| crystal | space group | system | method | result |
|---|---|---|---|---|
| Ti2SSe3 | P3m1 | on the lattice of Sn2SSe3 | PBE+D3(BJ) | average distance from each atom to its closest neighbor 2.581 angstrom; ⟨d⟩ from the Ti site to its 6 NNs 2.595 angstrom |
| SnPt2Te6 | - | sheet | PBE | ionization potential (IP) 4.7 eV |
| Na4FeO3 | Cc, #9 | -1% strain applied along the [001] axis | PET-OMat-S (machine-learned potential) | strain energy E_s 0.291 meV atom⁻¹; longitudinal stress in uniaxial tension (+) or compression (−) -0.607 GPa |
| GeSi2N4 | R3m | at 8 GPa | PBEsol | hole conductivity effective mass (directional harmonic mean) 0.833 m_e |